{"compound": "cubic Y₃MgN", "space_group": "No. 221", "system": "+1.5% (001) biaxial strain", "method": "PBEsol", "energy relative to the unstrained cell [meV/atom]": 4.296, "mean in-plane stress, positive in tension [GPa]": 1.948}
{"compound": "BaYSe2F", "space_group": "P4/mmm", "system": "-1% biaxial strain in the (001) plane", "method": "rev-vdW-DF2", "energy relative to the unstrained cell [meV/atom]": 2.612, "mean in-plane stress, positive in tension [GPa]": -1.566}
{"compound": "trigonal ordered Cd₀.₃₇₅Hg₀.₂₅Zn₀.₃₇₅S", "space_group": "No. 156", "system": "-3% biaxial (0001) strain at constant perpendicular cell length", "method": "PET-MAD-S 1.6+D3(BJ) (machine-learned potential)", "energy relative to the unstrained cell [meV/atom]": 18.78, "mean in-plane stress, positive in tension [GPa]": -4.647}
{"compound": "trigonal Al₃PSb₂", "space_group": "No. 156", "system": "-1.6% [0001] uniaxial strain", "method": "PET-OMAD-S (machine-learned potential)", "energy relative to the unstrained cell [meV/atom]": 2.173, "uniaxial stress, positive in tension [GPa]": -1.652}
{"compound": "tetragonal Al₂CO", "space_group": "No. 115", "system": "+4.5% biaxial (001) strain at constant perpendicular cell length", "method": "MACE-MPA-0 (machine-learned potential)", "energy relative to the unstrained cell [meV/atom]": 53.61, "mean in-plane stress, positive in tension [GPa]": 14.53}
{"compound": "tetragonal In₃CdBa", "space_group": "No. 119", "system": "+1% [100] uniaxial strain", "method": "PET-MAD-S 1.6 (machine-learned potential)", "energy relative to the unstrained cell [meV/atom]": 0.391, "uniaxial stress, positive in tension [GPa]": 0.469}
{"compound": "trigonal ordered In₀.₁₂₅Ga₀.₈₇₅Se₀.₇₅S₀.₂₅", "space_group": "No. 156", "system": "-2% [112̄0] uniaxial strain", "method": "MACE-MPA-0+D3(BJ) (machine-learned potential)", "energy relative to the unstrained cell [meV/atom]": 2.429, "uniaxial stress, positive in tension [GPa]": -1.634}
{"compound": "cotunnite HfO2", "space_group": "Pnma", "system": "+2.4% biaxial strain in the (001) plane", "method": "r2SCAN+SOC", "energy relative to the unstrained cell [meV/atom]": 14.75, "mean in-plane stress, positive in tension [GPa]": 9.448}